At the r2SCAN+rVV10 level, the etch step (*Ge)3GeF + HF(g) + HF(g) → (*Ge)2GeF2 + *GeH + HF(g) (HF breaking the Ge-Ge back bond, with a second HF as the proton's relay) on Ge(111) with a single hydrogen atom chemisorbed on each first-layer germanium atom (simulation cell of 1.25 nm²) shows a Ge-F distance at the transition state (a bond that the reaction forms) of 2.85 Å, a F-H distance at the transition state (a bond that the reaction forms) of 1.23 Å, a Ge-H distance at the transition state (a bond that the reaction forms) of 1.75 Å, a F-H distance at the transition state (a bond that the reaction breaks, shorter of two) of 1.07 Å, a F-H distance at the transition state (a bond that the reaction breaks, longer of two) of 1.58 Å and a Ge-Ge distance at the transition state (a bond that the reaction breaks) of 2.94 Å.
According to r2SCAN+rVV10, the etch step (*Ge)2GeF2 + HF(g) → (*Ge)GeF3 + *GeH (HF breaking the Ge-Ge back bond; once the site has reacted with 1 F2) on Si0.5Ge0.5(100)-(2×1) surface, each dimer atom capped by one F (surface area of 1.22 nm² per cell) (remark: one random arrangement of the alloy) has a Ge-F distance at the transition state (a bond that the reaction forms) of 1.94 Å, a Ge-H distance at the transition state (a bond that the reaction forms) of 1.92 Å, a F-H distance at the transition state (a bond that the reaction breaks) of 1.07 Å, a Ge-Ge distance at the transition state (a bond that the reaction breaks) of 3.28 Å and a lower bound on the transition state's imaginary frequency of 306 cm-1.
At the r2SCAN+rVV10 level, the etch step (*O)3Ge(OH) + HF(g) → (*O)3GeF + H2O(g) (HF replacing OH; Ge in place of the reacting Si atom) on (101)-oriented α-cristobalite SiO2 with 4.9 single surface silanol groups per square nanometer (simulation cell of 1.63 nm²) shows a Ge-F distance at the transition state (a bond that the reaction forms) of 2.05 Å, a O-H distance at the transition state (a bond that the reaction forms) of 1.19 Å, a F-H distance at the transition state (a bond that the reaction breaks) of 1.17 Å, a Ge-O distance at the transition state (a bond that the reaction breaks) of 1.89 Å and a lower bound on the transition state's imaginary frequency of 648 cm-1.
According to r2SCAN+rVV10, the etch step (*Si)GeBr3 + HF(g) + H2O(g) → *SiH + GeBr3F(g) + H2O(g) (HF breaking the last Ge-Si back bond, with H2O as the proton's relay) on Si(111) with a single hydrogen atom chemisorbed on each first-layer silicon atom (simulation cell of 1.15 nm²) has a Ge-F distance at the transition state (a bond that the reaction forms) of 1.85 Å, a O-H distance at the transition state (a bond that the reaction forms) of 0.99 Å, a Si-H distance at the transition state (a bond that the reaction forms) of 1.84 Å, a F-H distance at the transition state (a bond that the reaction breaks) of 1.68 Å, a O-H distance at the transition state (a bond that the reaction breaks) of 1.33 Å and a Ge-Si distance at the transition state (a bond that the reaction breaks) of 3.00 Å.